Computed values

* AuHg₂GaTe₄ in #121: PET-OMat-S (machine-learned potential) Voigt–Reuss–Hill shear modulus 16.22 GPa, polycrystalline Young's modulus (Hill) 42.50 GPa, stiffness matrix element C11 51.32 GPa, stiffness matrix element C12 30.61 GPa, stiffness matrix element C13 30.88 GPa, stiffness matrix element C33 48.13 GPa
* HgAsSb in #156: r²SCAN (remark: doubtful: it relaxed to a cell whose proportions differ from the given one's by over 8%) Voigt–Reuss–Hill shear modulus 10.58 GPa, polycrystalline Young's modulus (Hill) 27.20 GPa, stiffness matrix element C11 67.08 GPa, stiffness matrix element C12 13.41 GPa, stiffness matrix element C13 17.16 GPa, stiffness matrix element C33 15.29 GPa
* Pt₄BSi in #12: MACE-MPA-0 (machine-learned potential) Voigt–Reuss–Hill shear modulus 33.52 GPa, polycrystalline Young's modulus (Hill) 94.93 GPa, ν_VRH 0.416, polycrystalline longitudinal sound velocity 3.852 km/s, shear sound speed (polycrystalline) 1.460 km/s, elastic-constant Debye temperature TD 202.6 K
* Pt₅ZnSi in #123: SG4 Voigt–Reuss–Hill shear modulus 86.05 GPa, polycrystalline Young's modulus (Hill) 230.6 GPa, stiffness matrix element C11 328.1 GPa, stiffness matrix element C12 213.6 GPa, stiffness matrix element C13 189.7 GPa, stiffness matrix element C33 321.2 GPa
* KIrTe2 in P-3m1: SevenNet-0 (machine-learned potential) Voigt–Reuss–Hill shear modulus 13.41 GPa, polycrystalline Young's modulus (Hill) 36.33 GPa, stiffness matrix element C11 69.49 GPa, stiffness matrix element C12 44.06 GPa, stiffness matrix element C13 27.49 GPa, stiffness matrix element C33 50.73 GPa
* CuGe₂O₅ in #2: MACE-MPA-0+D3(BJ) (machine-learned potential) Voigt–Reuss–Hill shear modulus 69.44 GPa, polycrystalline Young's modulus (Hill) 179.2 GPa, ν_VRH 0.291, polycrystalline longitudinal sound velocity 6.451 km/s, shear sound speed (polycrystalline) 3.504 km/s, elastic-constant Debye temperature TD 529.8 K
* Y₅CoAg₄ in #123: PET-OMat-S (machine-learned potential) Voigt–Reuss–Hill shear modulus 25.94 GPa, polycrystalline Young's modulus (Hill) 68.99 GPa, stiffness matrix element C11 92.70 GPa, stiffness matrix element C12 49.69 GPa, stiffness matrix element C13 56.86 GPa, stiffness matrix element C33 97.08 GPa
* Co4Ru5 in I4/mmm: SevenNet-0 (machine-learned potential) Voigt–Reuss–Hill shear modulus 20.89 GPa, polycrystalline Young's modulus (Hill) 60.79 GPa, stiffness matrix element C11 267.3 GPa, stiffness matrix element C12 198.3 GPa, stiffness matrix element C13 218.8 GPa, stiffness matrix element C33 228.6 GPa
* Cu2SnSeS2 in Cc: PET-OMAD-S (machine-learned potential) Voigt–Reuss–Hill shear modulus 22.56 GPa, polycrystalline Young's modulus (Hill) 61.13 GPa, ν_VRH 0.355, polycrystalline longitudinal sound velocity 4.373 km/s, shear sound speed (polycrystalline) 2.075 km/s, elastic-constant Debye temperature TD 253.8 K
* KTaO₂ in #194: GGA-PBEsol Voigt–Reuss–Hill shear modulus 103.2 GPa, polycrystalline Young's modulus (Hill) 254.8 GPa, stiffness matrix element C11 349.0 GPa, stiffness matrix element C12 107.4 GPa, stiffness matrix element C13 60.58 GPa
* YGaPbSi in P4/mmm: SevenNet-l3i5 (machine-learned potential) Voigt–Reuss–Hill shear modulus 12.93 GPa, polycrystalline Young's modulus (Hill) 36.13 GPa, stiffness matrix element C11 79.53 GPa, stiffness matrix element C12 63.47 GPa, stiffness matrix element C13 45.53 GPa, stiffness matrix element C33 68.06 GPa
* VMnCo₄Ga₂ in #160, R3m order with 75% unlike pairs: PET-OMat-S (machine-learned potential) Voigt–Reuss–Hill shear modulus 83.46 GPa, polycrystalline Young's modulus (Hill) 216.0 GPa, highest Γ-point phonon frequency of the simulation cell 267.5 cm^-1, total energy with respect to the R-3m configuration with 100% unlike-atom pairs 30.68 meV/atom, ν_VRH 0.294, polycrystalline longitudinal sound velocity 5.835 km/s